{"compound": "α-aluminum(III) oxide", "space_group": "R-3c, No. 167", "system": "interstitial arsenic atom", "method": "HSE06", "remark": "a lower state may be missing; the guest may have taken a host atom's site; the host's gap may be too narrow; this method missed its lab check", "transition level (-1/-3) above E_v [eV]": 5.92, "transition level (-1/-3) below E_c [eV]": 2.19}
{"compound": "diarsenic triselenide", "space_group": "C2/m, No. 12", "system": "substitutional silicon on the selenium site, at the 4i position with 3 As nearest neighbours at 2.64 Å on average", "method": "r²SCAN+rVV10 with HSE06 band edges", "remark": "this method missed its lab check", "transition level (0/-2) above E_v [eV]": 0.40, "transition level (0/-2) below E_c [eV]": 0.66}
{"compound": "added Sn atom in a-Si3N4", "system": "ground-state site in each structural model, averaged over models", "method": "HSE06 on r²SCAN geometries", "remark": "not checked against measurements; a learned potential made the glass; the guest binds to a flaw of the glass in some cells; a charge between them is left out, as it didn't stay on the guest", "transition level (+2/0) above E_v [eV]": 2.03}
{"compound": "CuAu-I Ga0.5Al0.5As", "system": "substitutional hafnium on the aluminum site, ordered phase of the alloy", "method": "DD-RSH-CAM", "remark": "spin-orbit coupling matters here, and is left out; less sure for a partly filled d or f shell; this method missed its lab check", "donor level (+1/0) above E_v [eV]": 1.50, "donor level (+1/0) below E_c [eV]": 0.53}
{"compound": "3C-carborundum", "system": "substitutional tungsten on the silicon site, lowest-energy structure taken separately for each charge", "method": "HSE06", "remark": "not checked against measurements", "double donor level (+2/+1) above E_v [eV]": 1.10, "pressure dependence of the (+2/+1) level above E_V, d(E_T − E_V)/dP [meV/GPa]": 6, "pressure coefficient of the (+2/+1) transition level relative to the conduction band, as depth below the CBM [meV/GPa]": -9}
{"compound": "zinc-blende BP", "space_group": "F-43m", "system": "F on P's site", "method": "r²SCAN with HSE06 band edges", "donor level (+1/0) above E_v [eV]": 0.84, "donor level (+1/0) below E_c [eV]": 1.12, "acceptor level (0/-1) above E_v [eV]": 1.72, "acceptor level (0/-1) below E_c [eV]": 0.24}
{"compound": "β-trisilicon tetranitride", "system": "interstitial iron atom, overall spin moment 3 μB when the defect charge is -1, 2 μB when it is -2, metastable arrangement when it is -1", "method": "HISS", "remark": "this method missed its lab check", "double acceptor level (-1/-2) above E_v [eV]": 5.25, "double acceptor level (-1/-2) below E_c [eV]": 1.37}
{"compound": "an adatom of Ru on free-standing monolayer 2H-MoTe2", "method": "HSE06", "remark": "the same atoms are lower as another defect; such values missed their lab check", "donor level (+1/0) above E_v [eV]": 0.55, "donor level (+1/0) below E_c [eV]": 1.02, "(+1/0) transition level referenced to vacuum [eV]": -4.67, "acceptor level (0/-1) above E_v [eV]": 1.40, "acceptor level (0/-1) below E_c [eV]": 0.17, "(0/-1) transition level referenced to vacuum [eV]": -3.82}
{"compound": "Pb substitutional at the S site of freestanding single-layer 2H-MoS2", "method": "rev-vdW-DF2", "remark": "such values missed their lab check", "acceptor level (0/-1) above E_v [eV]": 1.36, "acceptor level (0/-1) below E_c [eV]": 0.37, "(0/-1) transition level referenced to vacuum [eV]": -4.80, "double acceptor level (-1/-2) above E_v [eV]": 2.31, "double acceptor level (-1/-2) below E_c [eV]": -0.58, "(-1/-2) transition level referenced to vacuum [eV]": -3.85}
{"compound": "rhombohedral aluminium trifluoride", "system": "substitutional tungsten on the aluminum site", "method": "r²SCAN with HSE06 band edges", "remark": "spin-orbit coupling matters here, and is left out; less sure for a partly filled d or f shell; an unsure finite-size correction; the carriers may be the host's own; a charge may not be stable; the host's gap may be too narrow", "triple donor level (+3/+2) above E_v [eV]": 1.56, "triple donor level (+3/+2) below E_c [eV]": 8.95}
{"compound": "added Ru atom in a-Ta3N5", "system": "ground-state site in each structural model, averaged over models", "method": "DD-PBE0 on r²SCAN geometries", "remark": "not checked against measurements; a learned potential made the glass", "transition level (+4/+3) above E_v [eV]": 0.55, "triple donor level (+3/+2) above E_v [eV]": 0.87}
{"compound": "Cl on Se's site beside a vacancy of Se across the layer in free-standing monolayer 2H-WSe2", "method": "dielectric-dependent range-separated hybrid r²SCAN", "remark": "such values missed their lab check", "donor level (+1/0) above E_v [eV]": 1.01, "donor level (+1/0) below E_c [eV]": 1.57, "(+1/0) transition level referenced to vacuum [eV]": -4.76, "acceptor level (0/-1) above E_v [eV]": 2.01, "acceptor level (0/-1) below E_c [eV]": 0.56, "(0/-1) transition level referenced to vacuum [eV]": -3.75}
{"compound": "2H-aluminium nitride", "system": "substitutional chromium on the aluminum site", "method": "HSE06", "remark": "less sure for a partly filled d or f shell; a charge may not be stable; the host's gap may be too narrow; this method missed its lab check", "double donor level (+2/+1) above E_v [eV]": 0.14, "double donor level (+2/+1) below E_c [eV]": 5.46}
{"compound": "N on O's site in amorphous InGaZnO4 (cooled at 270 K/ps)", "system": "at an O site originally bonded to Ga at 1.82 Å, In at 2.13 Å, In at 2.18 Å", "method": "r2SCAN", "remark": "a learned potential made the glass; not checked against measurements, and a related check on crystals missed; one site in one model", "transition level (+1/-1) above E_v [eV]": 0.71}
{"compound": "zinc-blende Si0.5Ge0.5", "system": "interstitial manganese atom, ordered alloy, lowest-energy configuration for each charge state", "method": "DD-r²SCAN", "remark": "the spin is unsure; not checked against measurements", "donor level (+1/0) above E_v [eV]": 0.79, "pressure dependence of the (+1/0) level above E_V, d(E_T − E_V)/dP [meV/GPa]": -23, "pressure coefficient of the (+1/0) transition level relative to the conduction band, as depth below the CBM [meV/GPa]": 6}
{"compound": "monoclinic ZrO2", "space_group": "P21/c", "system": "N on O's site next to interstitial H, in its lowest form at each charge", "method": "DD-r²SCAN", "remark": "the pair may not be bound; its two charges lie on unlike sites or axes; not checked against measurements", "transition level (0/-2) above E_v [eV]": 4.92, "pressure dependence of the (0/-2) level above E_V, d(E_T − E_V)/dP [meV/GPa]": 23, "pressure coefficient of the (0/-2) transition level relative to the conduction band, as depth below the CBM [meV/GPa]": -21}
{"compound": "rutile titanium(IV) oxide", "space_group": "P42/mnm, No. 136", "system": "substitutional strontium on the titanium site", "method": "r²SCAN with HSE06 band edges + a polaron self-interaction correction", "remark": "a charge may not be stable; the host's gap is unsure; the carriers probably lie mostly on the host's atoms", "acceptor level (0/-1) above E_v [eV]": 0.10, "acceptor level (0/-1) below E_c [eV]": 3.27, "double acceptor level (-1/-2) above E_v [eV]": 0.28, "double acceptor level (-1/-2) below E_c [eV]": 3.10}
{"compound": "monoclinic HfO2", "space_group": "P21/c", "system": "P on O's site, on the O site with 4 Hf neighbours at a mean 2.20 Å, net spin 1 μB at charge +4 and 0 μB at charge +3", "method": "HISS", "remark": "it has rearranged away from the named sites; one charge is never the lowest (negative U); an unsure charge correction; this method missed its lab check", "transition level (+4/+3) above E_v [eV]": 2.24, "transition level (+4/+3) below E_c [eV]": 4.34}
{"compound": "2H-tungsten(IV) sulfide", "system": "substitutional sodium on the tungsten site", "method": "HSE06", "remark": "a less sure level", "acceptor level (0/-1) above E_v [eV]": 0.19, "acceptor level (0/-1) below E_c [eV]": 1.40, "double acceptor level (-1/-2) above E_v [eV]": 0.98, "double acceptor level (-1/-2) below E_c [eV]": 0.61}
{"compound": "cristobalite-like germanium(IV) selenide", "space_group": "I-42d, No. 122", "system": "substitutional magnesium on the germanium site", "method": "HSE06", "remark": "the host's gap may be too narrow", "transition level (0/-2) above E_v [eV]": 1.09, "transition level (0/-2) below E_c [eV]": 1.39}
{"compound": "W substituting for Pt in free-standing monolayer 1T-PtSe2", "method": "rev-vdW-DF2", "remark": "such values missed their lab check", "donor level (+1/0) above E_v [eV]": 0.61, "donor level (+1/0) below E_c [eV]": 0.70, "(+1/0) transition level referenced to vacuum [eV]": -5.25, "acceptor level (0/-1) above E_v [eV]": 1.37, "acceptor level (0/-1) below E_c [eV]": -0.07, "(0/-1) transition level referenced to vacuum [eV]": -4.49}
{"compound": "sinoite (disilicon dinitride oxide)", "system": "substitutional nickel on the silicon site", "method": "r²SCAN with HSE06 band edges", "remark": "less sure for a partly filled d or f shell; a charge may not be stable; an unsure finite-size correction; the carriers may be the host's own; the host's gap may be too narrow; this method missed its lab check", "triple acceptor level (-2/-3) above E_v [eV]": 6.49, "triple acceptor level (-2/-3) below E_c [eV]": 0.12}
{"compound": "Ta3N5", "space_group": "Cmcm", "system": "Zn on Ta's site, on the 8f site with 6 N neighbours at a mean 2.09 Å", "method": "G0W0 from r²SCAN + r²SCAN relaxation energies", "remark": "not converged with the cell's size; not checked against measurements", "donor level (+1/0) above E_v [eV]": 0.94}
{"compound": "OH at the S site of a free-standing CdI2-type (1T) ZrS2 monolayer", "method": "dielectric-dependent range-separated hybrid r²SCAN", "remark": "depends on the cell's size; such values missed their lab check", "acceptor level (0/-1) above E_v [eV]": 2.50, "acceptor level (0/-1) below E_c [eV]": 0.36, "(0/-1) transition level referenced to vacuum [eV]": -5.01}